Computed values

When Cu3Se2 (P-421m) is calculated with r²SCAN+rVV10, the volumetric mass density is 6.79 g/cc, the energy relative to competing phases is -43 meV atom⁻¹, the E_coh is 3.74 eV/atom and the electronic density of states at the Fermi level N(E_F) is 0.79 per eV per atom. Experiment gives it a density of 6.604 g/cm³ (umangite, X-ray density).
We ran r²SCAN on MoTc2Si (Fm-3m) and found that its volumetric mass density is 9.55 g/cc, its energy relative to competing phases is 15 meV atom⁻¹, its E_coh is 6.01 eV/atom and its electronic density of states at the Fermi level N(E_F) is 0.45 per eV per atom.
When K2BaO2 (P-3m1) is calculated with r²SCAN, the volumetric mass density is 3.87 g/cc, the energy relative to competing phases is 40 meV atom⁻¹ and the E_coh is 3.65 eV/atom.
We ran r²SCAN on double perovskite Ba₂ZnMoO₆ and found that its volumetric mass density is 6.62 g/cc, its energy relative to competing phases is -6 meV atom⁻¹ and its E_coh is 5.41 eV/atom.
We ran r²SCAN+rVV10 on La4SiTe3 (I4/mmm) and found that its volumetric mass density is 6.07 g/cc, its energy relative to competing phases is 27 meV atom⁻¹, its E_coh is 5.28 eV/atom and its electronic density of states at the Fermi level N(E_F) is 0.44 per eV per atom.
When ordered Sr₀.₅Ca₀.₅NbO₃ (#26) is calculated with r²SCAN, the volumetric mass density is 5.37 g/cc, the E_coh is 6.44 eV/atom and the electronic density of states at the Fermi level N(E_F) is 0.301 per eV per atom.
When Sr2PdH5 (I4mm) is calculated with r²SCAN, the volumetric mass density is 4.60 g/cc, the energy relative to competing phases is 81 meV atom⁻¹, the E_coh is 2.95 eV/atom and the electronic density of states at the Fermi level N(E_F) is 0.24 per eV per atom.
We ran r²SCAN+rVV10 on Hg3SbS4Cl (R3) and found that its volumetric mass density is 6.25 g/cc, its energy relative to competing phases is 94 meV atom⁻¹ and its E_coh is 2.37 eV/atom.
When La₂WO₆ (#13) is calculated with r²SCAN, the volumetric mass density is 7.20 g/cc, the energy relative to competing phases is 19 meV atom⁻¹ and the E_coh is 6.91 eV/atom.
When NbW₂Al (#131) is calculated with PBEsol, the volumetric mass density is 12.88 g/cc and the electronic density of states at the Fermi level N(E_F) is 0.42 per eV per atom.
When NH₃OF₄ (#146) is calculated with rev-vdW-DF2, the volumetric mass density is 1.47 g/cc and the energy relative to competing phases is 0 meV atom⁻¹.
When CaAl₂O(BO₃)₂ (#155) is calculated with r²SCAN+rVV10, the volumetric mass density is 2.42 g/cc, the energy relative to competing phases is 59 meV atom⁻¹ and the E_coh is 6.60 eV/atom.
When ZrZnInAl (#123) is calculated with r²SCAN, the volumetric mass density is 6.74 g/cc, the energy relative to competing phases is 35 meV atom⁻¹ and the electronic density of states at the Fermi level N(E_F) is 0.28 per eV per atom.
We ran r²SCAN+rVV10 on Cd(OH)Cl (#186) and found that its volumetric mass density is 4.65 g/cc, its energy relative to competing phases is -36 meV atom⁻¹ and its E_coh is 3.29 eV/atom.
We ran r²SCAN on LiMgSCl (#26) and found that its volumetric mass density is 1.88 g/cc, its energy relative to competing phases is 39 meV atom⁻¹ and its E_coh is 3.72 eV/atom.
When Cs6Tl4Ca5Cl20 (P1) is calculated with r²SCAN+rVV10, the volumetric mass density is 3.56 g/cc and the E_coh is 3.76 eV/atom.
When Mg₂Pd₅Pb (#123) is calculated with r²SCAN, the volumetric mass density is 10.06 g/cc, the energy relative to competing phases is 48 meV atom⁻¹, the E_coh is 3.85 eV/atom and the electronic density of states at the Fermi level N(E_F) is 0.21 per eV per atom.
We ran r²SCAN on Dy₂CoAs₂ (#194) (spin polarization neglected) and found that its volumetric mass density is 8.68 g/cc and its electronic density of states at the Fermi level N(E_F) is 0.914 per eV per atom.
When Na₂PtH₄ (#139) is calculated with r²SCAN, the volumetric mass density is 4.53 g/cc, the energy relative to competing phases is -31 meV atom⁻¹ and the E_coh is 2.90 eV/atom.
When SrCaAg2P2 (P-3m1) is calculated with r²SCAN+rVV10, the volumetric mass density is 5.17 g/cc, the energy relative to competing phases is 14 meV atom⁻¹ and the E_coh is 3.80 eV/atom.
We ran r²SCAN on K2Bi2Ta2WO12 (Pc) and found that its volumetric mass density is 8.01 g/cc, its energy relative to competing phases is 21 meV atom⁻¹ and its E_coh is 5.75 eV/atom.
We ran r²SCAN on LaAsTe (#62) and found that its volumetric mass density is 6.53 g/cc, its energy relative to competing phases is -45 meV atom⁻¹ and its E_coh is 4.53 eV/atom.
When La₃Ac₃B₂N₇ (#8) is calculated with r²SCAN+rVV10, the volumetric mass density is 8.05 g/cc, the energy relative to competing phases is 6 meV atom⁻¹, the E_coh is 6.20 eV/atom and the electronic density of states at the Fermi level N(E_F) is 0.08 per eV per atom.
We ran r²SCAN on Ba2PdO4 (I4/mmm) and found that its volumetric mass density is 6.78 g/cc, its energy relative to competing phases is 46 meV atom⁻¹, its E_coh is 4.77 eV/atom and its electronic density of states at the Fermi level N(E_F) is 0.53 per eV per atom.
We ran r²SCAN+rVV10 on ordered Rb₀.₅Na₀.₅BCl₄ (#166) and found that its volumetric mass density is 2.43 g/cc, its energy relative to competing phases is 12 meV atom⁻¹ and its E_coh is 3.64 eV/atom.
We ran r²SCAN on Na₂Ti₂O₅ (#12) and found that its volumetric mass density is 3.03 g/cc, its energy relative to competing phases is 56 meV atom⁻¹ and its E_coh is 5.72 eV/atom. Measurements on Na2Ti2O5 (orthorhombic) find a density of 3.42 g/cm³.
We ran PBE on LaCdAl (Imma) and found that its volumetric mass density is 6.31 g/cc, its energy relative to competing phases is 46 meV atom⁻¹, its E_coh is 3.20 eV/atom and its electronic density of states at the Fermi level N(E_F) is 0.60 per eV per atom.
We ran r²SCAN+rVV10 on ordered GeTe₀.₅Se₀.₅ (#160) and found that its volumetric mass density is 5.84 g/cc, its energy relative to competing phases is 53 meV atom⁻¹ and its E_coh is 3.43 eV/atom.
When SrAl₂As₂ (#194) is calculated with r²SCAN+rVV10, the volumetric mass density is 3.94 g/cc, the energy relative to competing phases is 47 meV atom⁻¹ and the E_coh is 3.93 eV/atom.
We ran r²SCAN on KAlMo2O8 (P-4) and found that its volumetric mass density is 2.55 g/cc and its E_coh is 5.51 eV/atom. In experiments on KAlMo2O8 (P-3m1), the density is 3.42 g/cm³ (directly measured density).
We ran r²SCAN+rVV10 on RbCu₂VS₄ (#40) and found that its volumetric mass density is 3.67 g/cc, its energy relative to competing phases is -20 meV atom⁻¹ and its E_coh is 4.27 eV/atom.
We ran r²SCAN on Hf₃Bi (#139) and found that its volumetric mass density is 13.67 g/cc, its E_coh is 5.39 eV/atom and its electronic density of states at the Fermi level N(E_F) is 0.951 per eV per atom.